Computed values

ordered MgSnP0.5As1.5 in No. 6
functional: HSE06
remark: doubtful: it includes the strain energy of another functional's geometry
energy relative to the C2 ordering: 39.54 meV atom⁻¹

β′-AgCd, under biaxial strain of +2.25% in the (001) plane, other dimensions fixed
functional: WC
DOS within ~0.2 eV of EF: 0.262 states/eV per atom
average vF: 14.97 10⁵ m/s
ΔE vs. the undeformed cell: 10.76 meV atom⁻¹
mean biaxial stress (tension positive): 3.891 GPa

Co6Nb4Ta3 in No. 166, biaxially strained by +1.5% in the (0001) plane
functional: OFR2
DOS within ~0.4 eV of EF: 1.037 states/eV per atom

C22H12N2O2S in No. 2, 1 GPa
functional: optB88-vdW
remark: doubtful
CBM effective mass: 4.56 m₀

ordered Sr0.5Ca0.5S2 in No. 12
functional: evGW0@PBEsol
computed smallest direct gap: 2.299 eV

CaCdPH in P63mc, -2% biaxial strain in the (0001) plane
functional: LDA
computed smallest direct gap: 1.627 eV

GeSe10Ti4 in No. 164
functional: GFN1-xTB (tight binding)
DOS within ~0.4 eV of EF: 1.512 states/eV per atom

Hg3SeTe2 in No. 8, ordered, space group Cm
functional: PBEsol
energy relative to the Cc ordering: 3.899 meV atom⁻¹

β-MoSi2 in No. 180, under uniaxial strain of -1% in the [11-20] direction
functional: HSE06
computed smallest direct gap: 1.114 eV
median ħω of optical transitions: 4.258 eV
ΔE vs. the undeformed cell: 1.843 meV atom⁻¹
longitudinal stress in uniaxial tension (+) or compression (−): -4.347 GPa

Se3Ti in No. 63, under biaxial strain of +2.4% in the (010) plane, other dimensions fixed
functional: GFN1-xTB (tight binding)
DOS within ~0.2 eV of EF: 0.169 states/eV per atom
ΔE vs. the undeformed cell: 8.709 meV atom⁻¹
mean biaxial stress (tension positive): 3.215 GPa

F6NaTa in No. 166
functional: OFR2
remark: doubtful: it includes the strain energy of another functional's geometry
ΔEf: -3.02 eV atom⁻¹

Cd3SbI3 in Pm
functional: SG4
ΔEf: -0.41 eV atom⁻¹